{"compound": "TiO2", "space_group": "Pnma", "system": "(010) surface, 5.7 Å film", "method": "PBE", "surface energy [J/m²]": 0.21, "measured": "TiO2 (rutile, P42/mnm): mean surface energy 2.2 J/m² (surface enthalpy)"}
{"compound": "LiNiSSe (11-20) surface", "space_group": "P3m1, #156", "system": "t_film = 3.5 Å", "method": "PBE", "remark": "doubtful: it includes the strain energy of another functional's geometry", "surface energy [J/m²]": 0.30}
{"compound": "hcp rhodium (10-11) surface", "space_group": "P63/mmc, #194", "system": "t_film = 8.3 Å", "method": "SevenNet-0 (machine-learned potential)", "surface energy [J/m²]": 1.84}
{"compound": "KF", "space_group": "Fm-3m", "system": "(001) surface, 10.8 Å film", "method": "PBE", "surface energy [J/m²]": 0.18}
{"compound": "ScCdInO4 (11-20) surface", "space_group": "R3m, #160", "system": "t_film = 7.0 Å", "method": "LDA", "remark": "doubtful: it includes the strain energy of another functional's geometry", "surface energy [J/m²]": 1.20}
{"compound": "β-AlNi (110) surface", "system": "t_film = 4.1 Å", "method": "LDA", "remark": "doubtful: it includes the strain energy of another functional's geometry", "surface energy [J/m²]": 2.20}
{"compound": "aluminum antimonide (110) surface", "space_group": "F-43m, #216", "system": "t_film = 11.0 Å", "method": "PW91", "remark": "doubtful: it includes the strain energy of another functional's geometry", "surface energy [J/m²]": 0.60}
{"compound": "CrNbO4", "space_group": "I-4m2", "system": "(100) surface, 7.7 Å film", "method": "LDA", "remark": "doubtful: it includes the strain energy of another functional's geometry", "surface energy [J/m²]": 1.04}
{"compound": "TiAgAl2 (110) surface", "space_group": "P4/mmm, #123", "system": "t_film = 10.2 Å", "method": "WC", "remark": "doubtful: it includes the strain energy of another functional's geometry", "surface energy [J/m²]": 1.49}
{"compound": "zinc-blende AlP", "space_group": "F-43m", "system": "(110) surface, 3.9 Å film", "method": "PBE", "surface energy [J/m²]": 0.71}
{"compound": "TaW6 (001) surface", "space_group": "C2/m, #12", "system": "t_film = 21.1 Å", "method": "PBEsol", "surface energy [J/m²]": 4.10}
{"compound": "NiCu5", "space_group": "C2/m", "system": "(010) surface, 7.5 Å film", "method": "MEAM (force field)", "surface energy [J/m²]": 1.44}